DFT results

[LDA] bilayer of BiTeI (Te-Bi-I from the bottom) in AbC BcA stacking, bottom-up stacking notation, uppercase anions (remark: not checked against measurements): energy relative to AbC AbC stacking = 17.85 meV per unit cell, interlayer spacing between the facing atomic planes = 3.099 Å, electrostatic potential step (vacuum above minus below) = -642.2 mV, interlayer shear mode of rigid layers = 11.2 cm-1, interlayer breathing mode of rigid layers = 23.9 cm-1
[HSE06 ΔSCF on r2SCAN+rVV10 geometries] bare Si0.5Ge0.5(100), with buckled dimers (p(2×2)), F atom (bonded to Ge of the surface) of reacted SF6 (split into F3S (on Ge), F (on Ge) and 2 × F (on Si)), coverage 0.82 per nm² (remark: its lab check passed, but had no case like this; one random arrangement of the alloy; other products may be lower): core-level F 1s binding energy (from the vacuum level of the adsorbate-free surface, calibrated to one measured line) = 688.81 eV
[PBEsol on r2SCAN geometries] Li on Ta's site in amorphous Ta39Al14N47, mean over sites (remark: not checked against measurements; a learned potential made the glass; sites were chosen for an easy hop of the host's atom): binding energy to a neighbouring Ta vacancy (positive if they attract) = -0.52 eV, barrier to hop into a neighbouring Ta vacancy = 0.43 eV, activation energy of the vacancy hop relative to Ta's own (barrier difference less binding) = -0.85 eV
[LAK on r2SCAN geometries] a-InGaZnO4 at a low density of 5.24 g/cm³, hydroxyl's H at interstitial H (charge +1) (remark: such values missed their lab check, which had only other elements; a learned potential made the glass; some sites aren't minima in HSE06; some sites include a lasting rearrangement of the glass): size of the quadrupole coupling C_Q of ²H (mean over the 5 sites where its O is bonded to 1 In and 1 Ga) = 0.274 MHz, size of the quadrupole coupling C_Q of ²H (mean over the 3 sites where its O is bonded to 3 Zn) = 0.270 MHz